DFT results

hydroxylated monoclinic HfO2(001), with 7.6 bridging OH per nm², then modified (added HCl: 5.7 per nm²), recoil ejection of H2O from the surface, kick along the outward normal to the group H2O as a whole, which has 1 O-Hf bond to the surface and whose O lies 1.14 Å below the highest atom, 1.06 nm² cell at 0 K, one trajectory after a recoil of 1.915 eV / r2SCAN molecular dynamics (remark: may be off, as the trajectory didn't conserve energy well) / largest displacement in the slab (as the H2O comes clear): 0.42 Å
short-circuited Au(001)/PbTiO3(001)/Au(001) capacitor with a tetragonal P4mm film, thickness 16 cation planes, terminated by TiO2 at the lower and PbO at the upper interface, face-centered cubic gold strained to match the film, abrupt junctions, single domain, P spontaneously reversed to point to the top electrode / r2SCAN+rVV10 (remark: not checked against measurements; the electrode is strained by up to 5.7%) / out-of-plane zero-field polarization of the structure in the film's middle: 76.1 μC/cm² / electric displacement field in the film's middle: 74.7 μC/cm² / out-of-plane strain in the film's middle (relative to the bulk at the same in-plane lattice): -2.2 %
F-terminated Si(100)-(2×1) (one F per dimer atom), surface F atom (bonded to Si of the adsorbate; 0.1 Å below the adsorbate-free surface's top heavy atom) beside reacted trisilylamine (split into FH8NSi3 (with F from the slab, with no bond to the surface) and H (on Si)), surface coverage 0.85 nm⁻² / PBEsol ΔSCF on r2SCAN+rVV10 geometries (remark: its lab check passed, but had no case like this; other products may be lower) / core-level F 1s binding energy (from the vacuum level of the adsorbate-free surface, calibrated to one measured line): 691.76 eV
B diffusion along the coincidence interface of Mo(110) with β-Si3N4(0001), 15:2 lattice match, 19.5° rotation, strains of 3.6% and 1.5% in Si3N4 / r2SCAN (remark: this method missed its lab check; an idealized interface; some host atoms leave their sites in the lowest form) / energy of the interstitial B above the most stable state of B there: 0.00 eV